At the transition-state theory on r²SCAN+rVV10 level, the reaction Zr-O-H* + SiH3(NiPr2) → Zr-O-SiH3* + HNiPr2 (next cycle's ligand exchange; following O-H* + ZrCl4 → O-ZrCl3* + HCl and then O-ZrCl3* + H2O → O-ZrCl2(OH)* + HCl and then O-ZrCl2(OH)* + H2O → O-ZrCl(OH)2* + HCl and then O-ZrCl(OH)2* + H2O → O-Zr(OH)3* + HCl; the grafted Zr is bonded to one O and one OH of the surface) on α-cristobalite SiO2(101) with 4.9 single silanols per nm² (1.63 nm² cell) (remark: this method missed its lab check on barriers; a higher saddle may lie on the way; the products lie above the transition state) shows a log₁₀ of the barrier-crossing rate constant (s⁻¹) from an intermediate at 100 °C of 7.7, a log₁₀ of the barrier-crossing rate constant (s⁻¹) from an intermediate at 200 °C of 8.5, a log₁₀ of the barrier-crossing rate constant (s⁻¹) from an intermediate at 300 °C of 9.0 and a log₁₀ of the barrier-crossing rate constant (s⁻¹) from an intermediate at 400 °C of 9.3.